Relaxed structures from a DFT study of Ni on Al's site at the threading screw (c-type) dislocation in AlN (P63mc)

They can include metastable forms and reference structures, such as a clean host or a free molecule. Learned potentials proposed many of the starting structures, and made any amorphous part.

The defect in the dipole's cell (Al335N336Ni, net moment 1 μB), relaxed in r2SCAN:
672
Lattice="17.0646 -18.8737 2.4891 20.2065 18.8737 -2.4891 0 0 9.9566" pbc="T T T"
N 26.642 11.683 -1.417
N 17.371 11.683 -1.329
N 15.823 14.358 -1.316
N 20.455 11.695 -1.204
N 23.551 11.693 -1.235
N 18.9 14.411 -1.096
Al 14.233 9.887 -1.02
N 22 14.405 -1.048
Al 26.671 9.88 -0.873
Al 15.804 7.222 -0.823
Al 17.351 9.89 -0.765
Al 15.79 12.556 -0.825
N 20.441 17.112 -0.794
Al 25.122 7.185 -0.747
Al 20.454 9.889 -0.653
Al 23.562 9.886 -0.69
Al 25.116 12.579 -0.675
Al 17.353 4.504 -0.555
Al 18.903 7.192 -0.647
Al 22.012 7.189 -0.621
Al 18.895 12.589 -0.621
Al 22.005 12.585 -0.573
Al 20.46 4.497 -0.466
Al 23.58 4.492 -0.521
Al 17.328 15.282 -0.51
Al 20.445 15.28 -0.388
Al 18.912 1.809 -0.23
Al 22.028 1.806 -0.222
N 4.909 4.507 -0.108
N 31.168 1.857 -0.005
Al 1.791 0.886 0.09
Al 4.891 0.885 0.09
Al 35.942 0.883 0.138
N 7.978 4.614 0.097
Al 14.125 -0.921 0.2
N 9.332 2.074 0.172
N 32.826 4.516 0.211
Al 26.584 -0.873 0.282
Al 7.936 0.93 0.25
Al 32.74 0.919 0.264
N 9.598 7.205 0.403
Al 15.773 -3.577 0.495
Al 25.097 -3.587 0.531
Al 6.45 3.597 0.481
N 11.156 9.887 0.546
N 11.068 -4.498 0.601
N 11.159 4.502 0.589
N 29.804 -4.52 0.671
Al 11.064 1.5 0.672
N 29.709 4.499 0.677
Al 12.669 -3.526 0.825
Ni 29.697 -1.481 0.776
Al 7.978 6.348 0.808
N 12.711 7.202 0.761
Al 26.611 -6.334 0.896
Al 31.307 3.529 0.899
Al 9.447 3.771 0.882
N 28.189 7.19 0.878
N 14.261 9.897 0.881
Al 28.122 -3.741 0.954
N 12.875 1.96 1.04
N 26.634 9.877 1.026
N 7.976 -4.485 1.056
N 26.637 4.47 1.123
N 14.285 4.553 1.098
N 15.82 7.21 1.078
N 17.362 9.903 1.135
N 15.805 12.607 1.071
Al 11.132 -6.282 1.179
N 31.516 -1.881 1.184
N 9.558 -1.736 1.222
Al 11.119 6.303 1.168
N 25.09 7.181 1.15
N 20.452 9.896 1.248
N 23.544 9.894 1.21
N 25.089 12.596 1.227
Al 9.573 -8.989 1.319
Al 29.743 -6.305 1.274
N 4.897 -4.475 1.347
N 28.228 1.698 1.286
N 17.352 4.474 1.345
Al 29.78 6.279 1.278
N 18.905 7.184 1.254
N 22 7.183 1.281
Al 12.674 8.996 1.32
N 18.903 12.611 1.278
N 21.996 12.603 1.327
N 20.45 4.473 1.436
N 23.553 4.471 1.382
N 17.342 15.319 1.381
Al 9.563 -3.618 1.512
N 6.423 -1.774 1.528
Al 28.222 8.98 1.466
Al 14.223 11.687 1.476
N 20.443 15.306 1.51
Al 8.015 -6.3 1.552
Al 31.297 -3.655 1.648
N 34.393 -1.734 1.635
N 15.776 1.749 1.58
N 25.088 1.765 1.566
Al 28.224 3.588 1.574
Al 12.707 3.681 1.559
Al 14.239 6.344 1.576
Al 26.67 6.285 1.635
Al 15.789 9.006 1.623
N 3.342 -1.768 1.669
N 18.889 1.768 1.671
N 21.999 1.768 1.68
Al 25.108 8.978 1.717
Al 17.336 11.694 1.749
Al 26.651 11.651 1.665
Al 15.755 14.394 1.741
Al 17.338 6.297 1.814
Al 18.894 8.991 1.8
Al 22.002 8.988 1.835
Al 23.553 11.682 1.842
Al 6.464 -3.609 1.916
Al 15.777 3.607 1.915
Al 20.449 6.292 1.913
Al 23.559 6.29 1.861
Al 20.444 11.688 1.872
N 17.311 -0.929 1.993
N 20.437 -0.924 1.984
N 23.552 -0.931 2.02
N 1.788 0.927 1.991
N 4.894 0.932 1.996
N 35.935 0.937 2.035
Al 25.119 3.602 1.961
Al 18.875 14.388 1.978
Al 21.995 14.38 2.028
Al 3.352 -3.599 2.076
N 14.101 -0.975 2.121
N 7.941 0.942 2.115
Al 18.89 3.601 2.076
Al 22.004 3.599 2.09
Al 7.877 -0.884 2.224
N 26.626 -0.945 2.164
Al 10.668 -0.717 2.203
Al 29.39 0.606 2.161
Al 14.142 0.947 2.188
N 32.733 0.998 2.185
N 18.862 -14.375 2.332
N 18.878 -3.609 2.262
N 21.994 -3.61 2.281
Al 4.886 -0.91 2.337
Al 32.802 -0.898 2.298
Al 17.324 0.911 2.337
Al 26.556 0.889 2.268
Al 20.429 17.072 2.278
N 15.738 -14.374 2.423
N 20.433 -6.293 2.441
N 15.757 -3.616 2.391
N 25.108 -3.619 2.435
Al 1.79 -0.907 2.377
Al 35.948 -0.903 2.381
Al 20.441 0.911 2.37
Al 23.543 0.911 2.361
N 10.971 1 2.432
N 6.469 3.622 2.387
N 17.312 -11.686 2.514
N 20.424 -11.678 2.485
N 18.874 -8.987 2.521
N 17.321 -6.297 2.493
N 23.548 -6.3 2.54
N 23.521 -11.647 2.606
N 15.766 -8.998 2.633
N 21.981 -8.976 2.555
N 29.754 -1.114 2.622
N 14.199 -11.672 2.692
N 25.099 -8.997 2.737
N 14.209 -6.336 2.692
N 12.639 -3.679 2.73
Al 15.748 -1.766 2.729
Al 18.879 -1.779 2.667
Al 21.992 -1.78 2.685
Al 3.345 1.783 2.675
N 9.552 3.698 2.742
N 8.023 6.327 2.708
N 26.647 -6.331 2.795
N 28.185 -3.718 2.813
Al 25.088 -1.782 2.811
Al 6.429 1.787 2.775
Al 34.381 1.782 2.788
N 31.278 3.678 2.806
Al 17.31 -15.294 2.875
Al 20.415 -15.294 2.855
N 12.642 -8.988 2.886
Al 20.435 -4.475 2.916
Al 14.202 -15.295 3.041
Al 18.873 -12.596 3.033
N 11.075 -11.675 2.994
Al 17.333 -4.476 2.968
Al 23.537 -4.48 3.004
Al 9.491 1.852 3.047
Al 4.903 4.486 2.968
Al 15.77 -12.595 3.134
Al 21.968 -12.586 3.081
Al 17.333 -9.897 3.145
Al 20.427 -9.886 3.109
Al 18.883 -7.182 3.072
Al 21.978 -7.175 3.101
N 11.084 -6.299 3.081
Al 28.15 -1.887 3.106
N 11.16 6.279 3.069
Al 23.513 -9.87 3.225
N 9.533 -8.987 3.217
Al 15.792 -7.202 3.194
N 29.779 -6.289 3.175
Al 14.245 -4.535 3.177
Al 7.975 4.524 3.228
N 29.736 6.303 3.179
N 12.711 8.974 3.22
Al 14.23 -9.887 3.325
Al 25.07 -7.2 3.283
Al 26.604 -4.528 3.291
Al 12.728 -1.955 3.316
Al 32.883 4.534 3.252
Al 12.669 -12.582 3.378
N 9.421 -3.723 3.382
Al 31.352 1.949 3.376
N 28.089 3.701 3.445
N 28.191 8.99 3.366
N 14.264 11.678 3.373
Al 26.633 -9.879 3.477
Al 12.68 -7.198 3.477
N 7.955 -6.328 3.452
N 31.293 -3.539 3.539
N 12.675 3.526 3.457
N 14.253 6.275 3.471
N 26.616 6.319 3.538
Al 9.565 7.193 3.474
N 15.81 8.98 3.521
Al 11.122 -9.894 3.622
Al 28.185 -7.192 3.588
N 25.083 8.991 3.618
Al 11.124 9.889 3.626
N 17.362 11.688 3.646
N 26.633 11.671 3.567
N 15.82 14.397 3.627
Al 11.101 -4.51 3.667
Al 11.075 4.498 3.686
Al 29.748 4.515 3.745
N 17.352 6.271 3.713
N 18.906 8.98 3.7
N 21.998 8.985 3.736
N 23.547 11.699 3.744
Al 9.566 -7.207 3.837
Al 29.705 -4.51 3.777
N 6.424 -3.576 3.826
N 10.962 -1.374 3.798
N 29.614 1.27 3.81
N 15.792 3.564 3.806
N 20.448 6.275 3.813
N 23.539 6.277 3.763
N 20.453 11.694 3.773
N 25.08 3.573 3.87
Al 12.665 7.192 3.85
Al 28.217 7.202 3.949
N 18.902 14.403 3.88
N 22.003 14.406 3.93
N 3.333 -3.571 3.976
N 18.892 3.574 3.974
N 21.989 3.573 3.989
Al 14.227 9.887 3.96
N 7.898 -0.868 4.071
N 14.135 0.868 4.103
N 26.544 0.86 4.116
Al 26.662 9.877 4.109
Al 15.784 12.583 4.134
Al 7.964 -4.593 4.172
Al 9.284 -2.053 4.206
N 4.872 -0.876 4.236
N 32.759 -0.851 4.19
N 17.317 0.878 4.23
Al 27.959 2.016 4.228
Al 14.203 4.49 4.151
Al 26.625 4.575 4.237
Al 15.78 7.193 4.155
Al 25.098 7.211 4.233
Al 17.339 9.887 4.21
N 20.456 17.108 4.18
Al 31.046 -1.744 4.259
N 1.781 -0.877 4.276
N 35.935 -0.873 4.275
N 20.434 0.881 4.269
N 23.525 0.878 4.261
Al 12.475 1.771 4.263
Al 18.889 7.19 4.329
Al 20.447 9.889 4.325
Al 23.554 9.895 4.289
Al 25.115 12.583 4.304
Al 4.896 -4.502 4.425
Al 17.321 4.495 4.42
Al 21.999 7.193 4.358
Al 18.893 12.583 4.356
Al 22.003 12.587 4.405
Al 20.44 4.498 4.512
Al 23.548 4.5 4.459
Al 17.337 15.267 4.467
N 15.813 -1.822 4.625
N 18.903 -1.808 4.566
N 22.017 -1.808 4.585
N 3.372 1.81 4.576
Al 15.717 1.804 4.6
Al 20.45 15.277 4.588
Al 6.425 -1.808 4.664
N 25.15 -1.811 4.711
Al 34.336 -1.796 4.669
N 6.511 1.809 4.676
Al 18.871 1.808 4.741
Al 25.077 1.808 4.702
N 34.434 1.829 4.683
N 17.306 -15.258 4.775
N 20.421 -15.261 4.756
N 20.45 -4.495 4.817
Al 3.337 -1.806 4.753
Al 21.986 1.808 4.763
N 14.189 -15.248 4.937
N 18.875 -12.577 4.933
N 17.338 -4.504 4.868
N 23.572 -4.499 4.907
N 9.693 1.857 4.904
N 4.935 4.499 4.871
N 15.759 -12.572 5.034
N 21.984 -12.57 4.982
N 17.33 -9.894 5.045
N 20.437 -9.882 5.01
N 18.888 -7.192 4.973
N 21.999 -7.185 5.002
N 28.316 -1.862 4.965
N 23.543 -9.875 5.125
N 15.791 -7.224 5.093
N 14.27 -4.611 5.073
N 12.916 -2.07 5.149
Al 17.356 -0.881 5.065
Al 20.454 -0.882 5.061
Al 23.568 -0.88 5.101
Al 1.811 0.886 5.068
Al 4.928 0.882 5.079
Al 35.983 0.888 5.105
N 8.055 4.515 5.118
N 32.902 4.613 5.149
Al 17.301 -17.088 5.18
N 14.21 -9.875 5.224
N 25.111 -7.203 5.181
N 26.684 -4.522 5.184
Al 14.312 -0.926 5.226
Al 26.751 -0.918 5.214
Al 8.123 0.924 5.18
N 31.53 2.068 5.212
N 12.649 -12.537 5.27
Al 18.897 -3.576 5.341
Al 32.937 0.922 5.29
Al 18.869 -14.394 5.409
N 26.669 -9.888 5.376
N 12.65 -7.201 5.38
Al 22.001 -3.577 5.358
N 9.611 7.194 5.372
Al 15.766 -14.391 5.502
N 11.091 -9.884 5.523
N 28.235 -7.203 5.487
Al 20.439 -6.274 5.52
Al 15.798 -3.593 5.457
Al 25.106 -3.579 5.523
Al 6.475 3.58 5.476
N 11.158 9.882 5.526
Al 17.331 -11.695 5.592
Al 20.425 -11.686 5.563
Al 18.885 -8.984 5.598
Al 21.978 -8.974 5.636
Al 17.344 -6.284 5.567
Al 23.541 -6.277 5.621
N 11.089 -4.498 5.566
Al 11.184 -1.496 5.649
N 11.18 4.5 5.58
N 29.731 4.512 5.644
Al 23.513 -11.67 5.694
Al 15.797 -9 5.712
N 9.537 -7.197 5.738
N 29.803 -4.504 5.669
Al 29.826 1.451 5.695
N 12.708 7.19 5.748
Al 14.233 -11.673 5.765
Al 25.082 -8.987 5.817
Al 14.27 -6.345 5.785
Al 9.579 3.528 5.804
Al 8.018 6.294 5.779
Al 26.641 -6.295 5.868
Al 12.802 -3.767 5.859
Al 28.2 -3.535 5.872
Al 31.433 3.764 5.932
N 28.188 7.21 5.85
N 14.262 9.884 5.858
Al 12.679 -8.992 5.963
N 9.373 -1.956 6.018
N 28.031 1.947 6.046
N 14.273 4.486 6.034
N 26.644 9.901 6.008
N 15.839 12.557 6.036
Al 11.123 -11.677 6.079
Al 11.13 -6.298 6.144
N 7.963 -4.548 6.076
N 26.62 4.545 6.141
N 15.814 7.189 6.051
N 25.085 7.207 6.134
N 17.368 9.881 6.109
N 12.69 1.739 6.2
Al 11.116 6.283 6.158
Al 29.778 6.304 6.248
N 18.907 7.179 6.231
N 20.456 9.894 6.226
N 23.546 9.904 6.19
N 25.102 12.609 6.203
Al 9.574 -8.99 6.294
Al 29.737 -6.283 6.265
N 4.896 -4.468 6.325
N 31.288 -1.716 6.256
N 17.351 4.477 6.323
N 22.001 7.184 6.26
Al 12.676 8.986 6.298
N 18.914 12.6 6.258
N 22.005 12.605 6.306
N 20.454 4.473 6.414
N 23.551 4.472 6.36
Al 28.228 8.997 6.445
Al 14.236 11.673 6.444
N 17.375 15.303 6.374
Al 9.542 -3.676 6.537
N 15.824 1.776 6.505
Al 12.685 3.62 6.49
Al 14.233 6.3 6.53
N 20.463 15.305 6.487
Al 8.009 -6.339 6.554
Al 31.298 -3.595 6.563
N 34.433 -1.771 6.571
N 6.472 -1.745 6.561
N 25.125 1.749 6.599
N 18.905 1.771 6.643
Al 28.2 3.663 6.593
Al 26.664 6.334 6.638
Al 15.789 8.99 6.595
Al 26.675 11.687 6.644
N 3.359 -1.764 6.655
N 22.011 1.768 6.664
Al 25.111 9.001 6.7
Al 17.356 11.663 6.727
Al 15.83 14.302 6.736
Al 17.34 6.296 6.792
Al 23.562 6.294 6.839
Al 18.9 8.983 6.778
Al 22.007 8.99 6.813
Al 23.564 11.691 6.821
Al 6.471 -3.603 6.895
Al 15.784 3.611 6.893
Al 25.124 3.605 6.941
Al 20.452 6.291 6.891
Al 20.455 11.685 6.851
N 17.354 -0.928 6.971
N 20.459 -0.923 6.962
N 23.578 -0.929 6.998
N 1.814 0.927 6.969
N 4.938 0.933 6.975
N 35.979 0.933 7.01
Al 18.905 14.377 6.959
Al 22.013 14.381 7.007
N 17.32 -17.06 7.079
Al 3.357 -3.597 7.058
N 26.772 -0.973 7.137
N 14.307 -0.939 7.092
N 8.147 0.978 7.101
Al 18.896 3.602 7.05
Al 22.009 3.6 7.071
N 18.892 -3.609 7.242
Al 8.106 -0.943 7.168
Al 11.579 0.721 7.18
Al 14.37 0.888 7.201
Al 26.756 0.947 7.209
N 32.931 0.933 7.16
N 18.877 -14.375 7.31
N 22.006 -3.611 7.259
Al 4.924 -0.907 7.319
Al 32.957 -0.902 7.261
Al 30.17 -0.726 7.257
Al 17.362 0.913 7.311
Al 20.458 0.911 7.348
Al 23.574 0.911 7.342
Al 20.461 17.071 7.26
N 15.764 -14.363 7.402
N 20.441 -6.296 7.42
N 15.779 -3.619 7.363
N 25.122 -3.615 7.42
N 11.277 -0.996 7.41
Al 1.807 -0.907 7.355
Al 35.977 -0.907 7.351
N 6.49 3.619 7.371
N 17.324 -11.681 7.492
N 20.436 -11.682 7.465
N 18.881 -8.988 7.499
N 21.991 -8.985 7.535
N 17.331 -6.299 7.469
N 23.555 -6.299 7.521
N 29.9 0.997 7.488
N 23.546 -11.677 7.59
N 15.776 -8.988 7.612
Al 18.904 -1.779 7.649
Al 3.37 1.783 7.65
N 14.222 -11.641 7.665
N 25.105 -9.003 7.714
N 14.226 -6.322 7.685
N 12.697 -3.694 7.719
Al 22.011 -1.78 7.661
Al 25.132 -1.764 7.748
Al 6.5 1.769 7.71
N 9.608 3.681 7.709
N 8.036 6.336 7.671
Al 20.432 -15.295 7.833
N 26.66 -6.341 7.76
N 28.221 -3.69 7.776
Al 15.819 -1.783 7.751
Al 34.446 1.784 7.803
N 31.339 3.692 7.791
Al 17.327 -15.292 7.854
N 12.647 -8.977 7.864
Al 17.346 -4.482 7.944
Al 20.445 -4.477 7.894
Al 4.915 4.479 7.949
Al 14.228 -15.275 8.005
Al 18.882 -12.595 8.012
N 11.088 -11.659 7.982
N 11.089 -6.273 8.046
Al 23.547 -4.477 7.987
Al 12.758 -1.848 8.024
Al 15.782 -12.584 8.109
Al 21.98 -12.595 8.062
Al 17.339 -9.893 8.124
Al 20.433 -9.889 8.088
Al 18.89 -7.183 8.051
Al 21.985 -7.18 8.079
Al 31.39 1.847 8.089
N 11.164 6.3 8.06
N 29.741 6.279 8.148
Al 23.526 -9.888 8.202
N 9.538 -8.967 8.196
Al 15.803 -7.196 8.181
N 29.783 -6.299 8.164
Al 14.274 -4.519 8.204
Al 26.626 -4.541 8.23
Al 8.002 4.536 8.157
N 12.714 8.985 8.198
Al 14.24 -9.868 8.305
Al 25.078 -7.204 8.254
Al 28.101 -1.964 8.329
Al 9.52 1.958 8.295
Al 32.913 4.521 8.276
N 28.196 8.979 8.345
N 14.272 11.672 8.345
Al 12.707 -12.528 8.364
N 7.995 -6.269 8.449
N 31.438 -3.692 8.446
N 9.573 -3.522 8.436
N 12.827 3.725 8.36
N 14.294 6.33 8.431
Al 26.636 -9.89 8.453
Al 12.683 -7.186 8.451
N 28.231 3.506 8.494
N 26.654 6.268 8.533
Al 9.567 7.197 8.457
N 15.824 8.996 8.496
Al 11.125 -9.876 8.604
Al 28.19 -7.197 8.571
Al 11.147 4.511 8.646
N 25.097 8.978 8.599
Al 11.123 9.883 8.604
Al 11.173 -4.493 8.664
Al 29.77 -4.504 8.73
Al 29.816 4.491 8.74
N 17.367 6.279 8.694
N 23.553 6.269 8.738
N 18.914 8.98 8.68
N 22.004 8.982 8.714
Al 9.584 -7.185 8.828
N 6.455 -3.56 8.787
N 29.839 -1.412 8.834
N 11.285 1.377 8.777
N 15.825 3.578 8.803
N 25.112 3.564 8.832
N 20.46 6.274 8.791
Al 12.682 7.205 8.817
Al 28.234 7.187 8.938
N 3.354 -3.569 8.957
N 14.349 0.871 9.048
N 18.915 3.574 8.95
N 22.012 3.573 8.97
Al 8.045 -4.485 9.13
N 8.112 -0.864 9.083
N 32.924 -0.879 9.124
N 26.771 0.87 9.125
Al 9.773 -1.766 9.243
N 4.929 -0.874 9.212
N 17.376 0.879 9.211
N 20.467 0.881 9.248
N 23.586 0.878 9.236
Al 12.964 2.055 9.184
Al 26.705 4.475 9.194
Al 14.284 4.595 9.15
Al 31.508 -2.025 9.296
N 1.808 -0.878 9.254
N 35.98 -0.874 9.25
Al 28.465 1.733 9.289
Al 4.927 -4.49 9.4
N 18.878 -1.806 9.55
N 3.343 1.811 9.549
Al 6.53 -1.8 9.581
N 21.996 -1.808 9.561
N 25.096 -1.812 9.648
N 6.434 1.825 9.606
Al 15.823 1.81 9.641
Al 25.186 1.805 9.617
N 20.434 -15.261 9.733
Al 3.374 -1.803 9.724
N 15.737 -1.806 9.652
Al 34.427 -1.804 9.691
N 34.353 1.806 9.705
N 17.32 -15.259 9.755
N 17.314 -4.495 9.847
N 20.438 -4.494 9.795
N 14.209 -15.253 9.91
N 18.877 -12.575 9.912
N 23.557 -4.502 9.887
N 12.555 -1.854 9.881
N 15.763 -12.568 10.011
N 21.988 -12.575 9.962
N 17.323 -9.884 10.025
N 20.433 -9.882 9.988
N 18.878 -7.187 9.952
N 21.991 -7.186 9.979
Al 20.439 -0.882 10.04
N 23.538 -9.88 10.099
N 15.767 -7.194 10.079
N 26.635 -4.596 10.129
N 14.192 -4.513 10.095
Al 17.321 -0.879 10.054
Al 23.54 -0.88 10.072
Al 17.325 -17.089 10.161
N 14.208 -9.871 10.205
N 25.094 -7.223 10.153
N 27.961 -2.046 10.178
N 12.663 -12.547 10.263
N 12.636 -7.193 10.349
Al 18.882 -3.575 10.319
Al 21.99 -3.577 10.337
Al 18.878 -14.393 10.387
N 26.666 -9.889 10.355
Al 15.777 -14.387 10.477
Al 20.427 -11.687 10.541
N 11.09 -9.885 10.501
N 28.225 -7.209 10.473
Al 20.432 -6.273 10.498
Al 17.331 -11.689 10.57
Al 18.881 -8.981 10.577
Al 21.975 -8.975 10.611
Al 17.333 -6.275 10.55
Al 23.533 -6.282 10.596
Al 23.517 -11.673 10.663
Al 15.787 -8.983 10.692
N 9.541 -7.191 10.725
Al 14.239 -11.67 10.751
Al 25.073 -8.998 10.793
Al 14.23 -6.292 10.757
Al 12.676 -8.983 10.942
Al 11.125 -11.682 11.053
N 17.29 -17.064 12.063
